Simulation summary

PBE+D3(BJ) gives SiGeS4 [Pbcm] (2 + 2 superlattice) a harmonic mean of the directional hole effective masses of 1.591 m₀. DFT-PBEsol predicts that ordered Al0.5In0.5BN2 [P3m1] (1/1 SL) has a harmonic mean of the directional hole effective masses of 0.852 m₀. DFT-PBEsol gives zinc-blende aluminum monophosphide [F-43m] a harmonic mean of the directional hole effective masses of 0.346 m₀. DFT-PBEsol gives barium metatitanate [Amm2] (remark: doubtful) a harmonic mean of the directional hole effective masses of 1.155 m₀. WC predicts that InAlSc4N6 [Pmmm] (1/1 SL) (remark: doubtful) has a harmonic mean of the directional hole effective masses of 0.438 m₀. DFT-PBE predicts that Zr2LaCsO6 [Amm2] has a harmonic mean of the directional hole effective masses of 1.443 m₀. DFT-PBE predicts that Sc4GaYN6 [P2/c] (2/2 SL) has a harmonic mean of the directional hole effective masses of 0.470 m₀. AM05 predicts that titanium orthosilicate [Cmmm] has a harmonic mean of the directional hole effective masses of 1.829 m₀. DFT-PBE gives ordered Mg0.5Cd0.5Te [P-4m2] a harmonic mean of the directional hole effective masses of 0.293 m₀. PBE+D3(BJ) predicts that PbSiC2 [P6_3mc] has a harmonic mean of the directional hole effective masses of 0.261 m₀. DFT-r2SCAN predicts that ordered PbCdSeTe0.5S0.5 [Pm] (1/1 SL) has a harmonic mean of the directional hole effective masses of 0.634 m₀. DFT-r2SCAN gives KTlPb2I6 [C2/m] (2 + 2 superlattice) (remark: doubtful) a harmonic mean of the directional hole effective masses of 0.712 m₀. DFT-PBE predicts that ordered ZrSi0.5Ge0.5O4 [I-4] (remark: doubtful) has a harmonic mean of the directional hole effective masses of 1.508 m₀. DFT-PBEsol predicts that Al2B2N2AsP [P3m1] (3/3 SL) (remark: doubtful: the gap is so narrow that the bands may be inverted) has a harmonic mean of the directional hole effective masses of 0.323 m₀. rev-vdW-DF2 predicts that ordered Sn0.5Ge0.5S0.25Se0.25Te0.5 [Pm] (2/2 SL) (remark: doubtful: the gap is so narrow that the bands may be inverted) has a harmonic mean of the directional hole effective masses of 0.206 m₀. DFT-PBEsol gives Ge2SiCAs4O2 [P1] (2/2 SL) a harmonic mean of the directional hole effective masses of 0.481 m₀. DFT (LDA) gives TiAg4Se4 [I-42m] a harmonic mean of the directional hole effective masses of 1.597 m₀. PW91 gives ordered Zn0.5Cd0.5CO3 [R-3] (1/1 SL) a harmonic mean of the directional hole effective masses of 1.712 m₀. DFT-r2SCAN predicts that ordered Cs0.5Rb0.5Br [P4/mmm] (2/2 SL) (remark: doubtful) has a harmonic mean of the directional hole effective masses of 1.478 m₀. DFT (LDA) gives ordered Ba0.5Sr0.5Cl2 [P4/mmm] (1/1 SL) (remark: doubtful) a harmonic mean of the directional hole effective masses of 0.987 m₀. DFT-PBEsol predicts that HfSi2C3 [P6_3mc] has a harmonic mean of the directional hole effective masses of 0.465 m₀. DFT-PBE predicts that hafnium(IV) silicate [Cmmm] has a harmonic mean of the directional hole effective masses of 1.743 m₀. DFT-PBE gives ordered Hf0.5Zr0.5Ge0.5Si0.5O4 [I-4] (1/1 SL) (remark: doubtful) a harmonic mean of the directional hole effective masses of 1.547 m₀. rev-vdW-DF2 predicts that PdBrCl [Cc] (1/1 SL) has a harmonic mean of the directional hole effective masses of 1.808 m₀.